We ran r²SCAN + T-matrix and Boltzmann transport on Zn on C's site in 4H-SiC (P63mc) (4H polytype, hexagonal (h) C site, charge +1, 3 unpaired electrons, no free-carrier scattering, 1e20 defects/cm³, averaged over directions) (remark: this method missed its lab check on dopants that give free carriers; the defect's scattering is probably a little low; leaves out scattering by the defect's spin or reorientation) and found that its phonon thermal conductivity at 300 K with defect-induced force-constant changes but no mass difference is 232 W m⁻¹ K⁻¹.